When In₄Ge₄O₁₃F (#216) is calculated with r2SCAN, for the best-conducting or the mean polarisation, the threshold energy for interband transitions to give ε″ = 1 (most conductive or averaged polarisation) is 0.67 eV and the first plasmon energy Ep (best-conducting or mean polarisation) is 1.24 eV.

We ran r2SCAN, for the best-conducting or the mean polarisation on KSrBi2O6 (I-42m) and found that its threshold energy for interband transitions to give ε″ = 1 (most conductive or averaged polarisation) is 1.98 eV and its first plasmon energy Ep (best-conducting or mean polarisation) is 1.60 eV.